First-principles data

Q: What does TASK give for a Rb2Cs2OAt2(100) slab in I4/mmm, tetragonal (film thickness 5.7 Å)?
A: The ionization energy is 2.7 eV.

Task: estimate the PBEsol result for a (100)-oriented surface of Ca2MgSe3 (calcium magnesium selenide) in Immm, orthorhombic (film thickness 8.1 Å).
Answer: electron affinity 3.2 eV

Q: What does PBEsol give for Pd4Cu3As (palladium copper arsenide) in I4/mmm, tetragonal?
A: The electronic density of states near the Fermi level (within about 0.4 eV) is 0.428 states/eV per atom.

Q: What does HSE06 give for an intermetallic BaAg5Zn2(100) slab in Immm, orthorhombic (film thickness 10.4 Å)?
A: The electronic density of states near the Fermi level (within about 0.2 eV) is 0.347 states/eV per atom.

Task: estimate the LDA result for the (110) surface of GeTe in P4/m (13.8 Å film) (remark: doubtful: it includes the strain energy of another functional's geometry).
Answer: specific surface energy 0.3 J/m^2

Q: What does HSEsol give for the (11-20) surface of Hf3ZrBi2P2 in P3m1 (7.6 Å film)?
A: The vacuum work function is 4.1 eV.

Task: estimate the WC result for an arsenic dopant on a silicon site (AsSi) (next to 2 Nb, 4 Pd and 3 Ti) in TiNbPd2Si2 (titanium niobium palladium silicide) in Pmn2_1, orthorhombic (25% As substitution) (remark: doubtful: the average over energy may be far from the value at the Fermi level itself, and can even change the other way).
Answer: electronic density of states near the Fermi level (within about 0.4 eV) 0.613 states/eV per atom

Q: What does r2SCAN give for Sn substituting for Ga (14-fold site) in Rh2NiGa3 in P4/mmm (1 in 12)?
A: The electronic density of states near the Fermi level (within about 0.4 eV) is 0.432 states/eV per atom.

Task: estimate the optPBE-vdW result for a hafnium dopant on a niobium site (HfNb) in intermetallic TiNbAl2 in P4/mmm, tetragonal (1/8 substitution).
Answer: substitution energy E_sub 0.0 eV

Q: What does r2SCAN give for the (11-20) surface of CaNbB4 in P6/mmm (6.2 Å film)?
A: The electronic density of states near the Fermi level (within about 0.2 eV) is 0.459 states/eV per atom.

Task: estimate the LDA result for a 2D form of NbSiSe in P4/nmm, tetragonal (layer count 3).
Answer: vacuum work function 4.8 eV

Task: estimate the LDA result for a sulfur dopant on an oxygen site (SO) in montroydite (mercury(II) oxide) in Pnma, orthorhombic (1/16 substitution).
Answer: computed largest energy gap near the Fermi level 1.093 eV and computed gap between the highest occupied and lowest unoccupied levels 1.093 eV
As measured, undoped HgO (montroydite, Pnma) has a band gap of 1.9 eV.

Task: estimate the r²SCAN+rVV10 result for Rh12Sn12SbS11 in P1.
Answer: computed gap between the highest occupied and lowest unoccupied levels 0.000 eV

Q: What does PBEsol give for a thin film exposing the (001) face of BiF2Cl (thickness t ≈ 14 Å (ordered-cell indices), Br substitution at the outermost F sites)?
A: The ionization energy is 7.4 eV.

Task: estimate the LDA result for a cadmium dopant on an aluminum site (CdAl) (site 1 of 4) in Ti5Mo3Al4N4 (titanium molybdenum aluminum nitride) in P3m1, trigonal (25% Cd substitution).
Answer: electronic density of states near the Fermi level (within about 0.4 eV) 0.600 states/eV per atom

Task: estimate the r²SCAN+SOC result for a copper dopant on a niobium site (CuNb) (site 2 of 2) in intermetallic NbIr in Pmma, orthorhombic (1/12 substitution) (remark: doubtful: it includes the strain energy of another functional's geometry).
Answer: substitution energy E_sub 1.2 eV

Q: What does revTPSS give for ZrAuAgK2Te4 in C222, orthorhombic?
A: The formation enthalpy is -0.7 eV/atom.

Q: What does MACE-MPA-0 (machine-learned potential) give for Al8Ga4PtPdY2 in I4/mmm, tetragonal?
A: The formation enthalpy is -0.6 eV/atom.

Task: estimate the r2SCAN result for an intermetallic Fe5Co4(110) slab in I4/mmm, tetragonal (film thickness 11.9 Å).
Answer: electronic density of states near the Fermi level (within about 0.2 eV) 0.532 states/eV per atom, spin polarization ratio near the Fermi energy -55.62 % and maximum atom-resolved spin moment 3.065 μB

Task: estimate the r2SCAN result for a zirconium dopant on a titanium site (ZrTi) in intermetallic TiNb3 in P4/mmm, tetragonal (1/8 substitution).
Answer: substitution energy E_sub 0.3 eV

Task: estimate the PET-MAD-S 1.6 (machine-learned potential) result for the (010) surface of LuH2O2Cl in P21/m (3.5 Å film).
Answer: specific surface energy 0.4 J/m^2

Q: What does TASK give for BaPbHfZrO6 in Cm (remark: doubtful)?
A: The mh* (harmonic average over directions) is 1.609 m_0.

Task: estimate the PET-OMat-S (machine-learned potential) result for a neutral nickel vacancy (VNi) (14-fold site) in intermetallic YCo4Ni8 in C2/m, monoclinic (26-atom cell, μi = μi(pure element)).
Answer: formation enthalpy 1.5 eV

Q: What does HISS give for an intermetallic MgSc4PtCu2(10-10) slab in R-3m, rhombohedral (film thickness 6.7 Å)?
A: The electronic density of states near the Fermi level (within about 0.2 eV) is 0.575 states/eV per atom.

Q: What does HSE06 give for Cs substituting for Rb in RbKPb2As2 in P3m1 (1 in 4)?
A: The computed largest energy gap near the Fermi level is 0.659 eV and the computed gap between the highest occupied and lowest unoccupied levels is 0.659 eV.

Q: What does Stillinger-Weber (force field) give for Hg3CdSSe3 in Amm2, orthorhombic?
A: The bulk elastic modulus is 55 GPa.

Q: What does PBEsol give for S substituting for O (site 1 of 3) in Rb2NaMnO4 in P21/m (1 in 16)?
A: The total spin magnetic moment of the cell is 8 μB and the maximum atom-resolved spin moment is 1.447 μB.

Task: estimate the PBEsol result for GaIn4AsSb4 in Imm2, orthorhombic.
Answer: formation enthalpy -0.1 eV/atom

Q: What does r²SCAN+D3(BJ) give for a platinum dopant on a silicon site (PtSi) in orthorhombic silicon diselenide (1/12 substitution)?
A: The computed largest energy gap near the Fermi level is 0.908 eV and the computed gap between the highest occupied and lowest unoccupied levels is 0.908 eV.
Experimentally, undoped SiSe2 (phase not stated) has a band gap of 2.4 eV.

Q: What does r²SCAN+SOC give for a neutral tellurium vacancy (VTe) (site 1 of 5) in La4BiTe7 (lanthanum bismuth telluride) in P-4m2, tetragonal (24-atom cell, μi = μi(pure element)) (remark: doubtful: it includes the strain energy of another functional's geometry)?
A: The formation enthalpy is 1.9 eV.

Q: What does HSE06 give for a tellurium dopant on an iodine site (TeI) (next to 4 K and 2 Na) in K3Na2I5 (potassium sodium iodide) in Immm, orthorhombic (1/15 substitution)?
A: The cell parameter a is 4.881 Å, the cell parameter along the b axis is 6.990 Å, the c is 24.11 Å, the average of the 6 shortest interatomic distances from the doping site is 3.495 Å and the relative change in volume per atom is 0.299 %.

Task: estimate the PBEsol result for a Ge5Si4C(11-20) slab in R3m, rhombohedral (film thickness 5.7 Å) (remark: doubtful).
Answer: vacuum work function 4.5 eV